{"formula": "orthorhombic Y3VO6", "sg": "Cmc2_1, orthorhombic", "xc": "r²SCAN", "G [GPa]": 63, "Young's modulus of elasticity [GPa]": 165}
{"formula": "CuMgGaTe3", "sg": "C2221", "xc": "r²SCAN+rVV10", "G [GPa]": 20, "Young's modulus of elasticity [GPa]": 54}